AlSnF5 (P21/c, no. 14) | TASK | calculated excess of the least direct gap over the band gap in TASK: 0.03 eV
α-GeSe | TASK | calculated excess of the least direct gap over the band gap in TASK: 0.00 eV
Rb2PdP2 (Cmcm, no. 63) | TASK | calculated excess of the least direct gap over the band gap in TASK: 0.11 eV
In5Al4P9 (I-4m2) | TASK | calculated excess of the least direct gap over the band gap in TASK: 0.13 eV
Si6As8Se3 (P31m, no. 157) | TASK | calculated excess of the least direct gap over the band gap in TASK: 0.19 eV
CaCdSiS4 (Ama2, no. 40) | TASK | calculated excess of the least direct gap over the band gap in TASK: 0.43 eV
RaSc2O4 (C2/c, no. 15) | TASK | calculated excess of the least direct gap over the band gap in TASK: 0.00 eV
Ge4SeS3 (P-1) | TASK | calculated excess of the least direct gap over the band gap in TASK: 0.00 eV
LuScBr4Cl2 (C2/m) | TASK | calculated excess of the least direct gap over the band gap in TASK: 0.00 eV
Cu2ZnGaSi2P3S3 (P31, no. 144) | TASK | calculated excess of the least direct gap over the band gap in TASK: 0.42 eV
LiGa2AsS2 (I-4m2, no. 119) | TASK | calculated excess of the least direct gap over the band gap in TASK: 0.00 eV
AgGaS2 (Pmc21, no. 26) | TASK | calculated excess of the least direct gap over the band gap in TASK: 0.00 eV
Sc2GaN3 (Cmc21, no. 36) | TASK | calculated excess of the least direct gap over the band gap in TASK: 0.00 eV
GeSiAs2 (Cm) | TASK | calculated excess of the least direct gap over the band gap in TASK: 0.03 eV